DFT results

Formula & Functional & Result \\
\hline
palladium on nickel on rhodium (111) at a temperature of 100 °C & RPBE harmonic vibrations & stretching frequency ν(M–CO) at the on-top site 391 1/cm \\
platinum on palladium on iridium (111) at a temperature of 110 °C & RPBE harmonic vibrations & stretching frequency ν(M–CO) at the on-top site 474 1/cm \\
Pt/Re/Ru(0001) at −0.2% strain, 190 °C & RPBE harmonic vibrations & stretching frequency ν(M–CO) at the on-top site 449 1/cm; C–O stretch frequency of on-top CO 2064 1/cm \\
Pt3Sn/Ir/Pt(111) at −0.5% strain, 160 °C & RPBE harmonic vibrations & stretching frequency ν(M–CO) at the on-top site 480 1/cm \\
Pt$_3$Ge/Ir/Rh(111) heterostructure subjected to −2% strain at T = 150 °C & RPBE harmonic vibrations & stretching frequency ν(M–CO) at the on-top site 484 1/cm \\
Pt-on-Ir(111) slab (strain −2%, temperature 285 °C) & RPBE harmonic vibrations & stretching frequency ν(M–CO) at the on-top site 481 1/cm \\
Pt3Sn/Re(0001) at −1% strain, 200 °C & RPBE harmonic vibrations & stretching frequency ν(M–CO) at the on-top site 421 1/cm; C–O stretch frequency of on-top CO 2050 1/cm \\
+2% strained Pt$_3$In/Re(0001) surface at 250 °C & RPBE harmonic vibrations & stretching frequency ν(M–CO) at the on-top site 427 1/cm; C–O stretch frequency of on-top CO 2037 1/cm \\